Formula, Functional, Result
Fm-3m potassium chloride (100) with an I4/mmm Rb2CaH4(001) overlayer, r2SCAN+rVV10, work of separation per unit area 0.390 J m⁻²; shortest nearest-neighbour distance across the interface 2.90 angstrom; interface dipole -0.680 eV
Pnma IrSi(101) on P21/c Ba3P14(011), r2SCAN+rVV10, shortest nearest-neighbour distance across the interface 2.27 angstrom; interface dipole 1.00 eV